Calculated properties

RPBE on rescaled r²SCAN geometries run on Ti3SiC2 in P63/mmc, H bound to the Ti vacancy, minimum-energy V_Ti site, H neighbors: 3 Ti, one Si relocated to give Si_Ti + V_Si (remark: not checked against measurements; the lone vacancy reconstructs, with one Si atom moved from its own site to a site of Ti) finished: binding energy of interstitial H to the vacancy (positive if they attract, without zero-point energy) = 1.19 eV, binding energy of interstitial H to the vacancy (positive if they attract, with zero-point energy from r2SCAN) = 1.11 eV
rev-vdW-DF2//r²SCAN+rVV10 run on clean (0001) face of hexagonal-phase La2O3, reaction LaCl3* + PMe3(g) → LaCl3(PMe3)* at a top La atom (originally bonded to 6 O), simulation cell with a 1.20 nm² cross-section parallel to the surface (remark: not checked against measurements; a state may be metastable) finished: reaction energy of the ligand's uptake = -0.39 eV
r²SCAN+rVV10 run on Rh(111) surface carrying 16.1 adsorbed sulfur atoms per nm², with no termination before adsorption, simulation cell with a 0.75 nm² cross-section parallel to the surface (remark: a rebuilt layer, which a real surface needn't reach; r2SCAN+rVV10's magnetism here may be an artefact; this method missed its lab check on level shifts) finished: work function = 5.20 eV, change in work function from the unmodified surface = -0.04 eV
r²SCAN+rVV10 run on hydrogen-terminated InN(0001) surface, reaction CH3(g) + H* → CH4(g) (abstraction by a radical) at a surface In atom, 75% H coverage of the top-layer atoms, lateral cell area 1.30 nm² (remark: its electronic state is in doubt) finished: zero-point correction to the reaction energy (from the separated reactants to the separated products) = 0.24 eV
RPBE on rescaled PBEsol geometries run on CoAl in Pm-3m, free-standing wire, 1.91 nm across and running along [110],, 102 atoms per unit cell, composition Al51Co51 (remark: not checked against measurements) finished: excess energy over the bulk crystal (0 K) = 0.359 eV/atom, excess energy per nominal surface area (0 K) = 2.36 J/m²
r²SCAN+rVV10 run on Pd(111) surface carrying 1.3 adsorbed fluorine atoms per nm², with no termination before adsorption, removal of one surface atom as Pd(g), simulation cell with a 0.79 nm² cross-section parallel to the surface (remark: not checked against measurements; an upper bound; its electronic state is in doubt; r2SCAN+rVV10's magnetism here may be an artefact) finished: removal energy (at the easiest site found, with any ligands taken from the surface) = 5.27 eV
PBEsol + non-self-consistent spin-orbit coupling on rescaled r²SCAN geometries run on AuAl2 in Fm-3m, freestanding (111) thin film (t = 1.73 nm), 15-atomic-layer slab, Al-terminated on both sides, unrelaxed spacing of 0.87 Å to the subsurface Au layer finished: density of states at the Fermi level = 0.390 states/(eV atom)
RPBE run on Pd/Ru(0001) (single adatom, B step, triangular microfacet) (remark: the same calculation in r2SCAN+rVV10 missed its lab check on barriers) finished: hopping barrier on the upper terrace = 0.174 eV, hopping barrier along the step's foot = 0.438 eV, barrier for descending the step by a hop, from its upper edge = 0.470 eV, Ehrlich-Schwoebel barrier by a hop (descent saddle less terrace saddle) = 0.309 eV, barrier for descending the step by exchange, from its upper edge = 1.132 eV, Ehrlich-Schwoebel barrier by exchange (descent saddle less terrace saddle) = 0.971 eV